Computed values

Formula & Space group & System & Theory & Result \\
\hline
Mo2PtRh & P3m1 & - & PBEsol & ΔH_f 0.01 eV atom⁻¹ \\
C2Lu4SeTe & R3m & in the In4C2TeSe lattice & PBEsol & mean nearest-neighbour distance 2.335 Å; mean first-shell distance ⟨R⟩ for the Lu site 2.276 Å \\